Computed values

r2SCAN run on GdNi2S in Pnma finished: heat of formation = -0.7 eV atom⁻¹
r2SCAN run on TlPbBiF6 in P-6 finished: magnetization M = 0.0 Bohr magnetons per atom
PBE run on ZrTi2W2 in I4/mmm finished: mean atomic volume = 18 A^3/atom
BEEF-vdW run on tetragonal Na5NiS4 (sodium nickel sulfide) in I-42m finished: density = 2.11 g cm⁻³
HSE06 run on CsLiF2 in Fd-3m finished: computed minimum direct band gap = 7.97 eV
r2SCAN+rVV10 run on orthorhombic IrSI in Pnma finished: mean atomic volume = 24 A^3/atom
r2SCAN run on orthorhombic WCrRe2B2 (tungsten chromium rhenium boride) in Fmm2 finished: max. atomic moment = 1.49 Bohr magnetons, μ_0M = 0.23 T, magnitude of the spin polarization at the Fermi level = 16 %, energy gain of the FM state over the most stable alternative spin configuration = 22 meV per magnetic atom
r2SCAN run on orthorhombic Ba3PBr3 in Pmmm finished: density = 3.95 g cm⁻³, energy above the lowest-energy combination of other phases = 32 meV/atom, cohesive energy of the solid = 4.04 eV atom⁻¹